Simulation summary

Q: What does rev-vdW-DF2 give for the band of the Si-O stretch of OH bonded to Si (4 modes per cell) at the reacting site before the step O-H* + Hf(NMe2)4 → O-Hf(NMe2)3* + HNMe2 on β-Si₃N₄(0001) covered with OH (6.0 nm⁻²) and NH (6.0 nm⁻²) (1.5 nm² per periodic cell) (remark: not checked against measurements)?
A: The IR intensity per cell from the dynamic dipole normal to the surface is 170 km/mol.

Q: What does HSE06 hybrid DFT give for interstitial Mn in HfZrO4 (Cmmm) (remark: a lower state may be missing; a charge may not be stable; the carriers may be the host's own; a further charge may be stable; this method missed its lab check)?
A: The max. stable charge state q is 5 e.

Q: What does r2SCAN meta-GGA give for an O atom (neighbours Ga at 1.85 Å (which has 4 O), In at 2.20 Å (4 O), In at 2.22 Å (5 O), In at 2.32 Å (4 O); 2.76 Å from the defect) at an O vacancy with one H 3.1 Å away (charge 0; as H on metal; the missing O was bonded to 1 In, 1 Ga and 1 Zn; the metals nearest to the vacant site are In at 1.7 Å, Zn at 2.2 Å, Zn at 3.2 Å, In at 3.4 Å and Ga at 3.4 Å) in InGaZnO₄ in a low-density amorphous state at 4.75 g/cm³ (remark: a learned potential made the glass; this form is never the stable one in HSE06)?
A: The s-channel spin population in the atom's projector augmented-wave sphere is 0.006 electrons and the p component of the local spin magnetization in the PAW sphere is 0.043 electrons.

Q: What does r²SCAN on HSE06 geometries give for V(B)-Mg(B) in BN (No. 216) (charge -1, spin 1/2, about C1 symmetry, nucleus: N with 3 B at 1.51 to 1.53 Å, with the most spin) (remark: the ground state is unsure)?
A: The CQ(¹⁴N) is 1.56 MHz and the net unpaired spin inside the atomic Voronoi polyhedron is 0.540 electrons.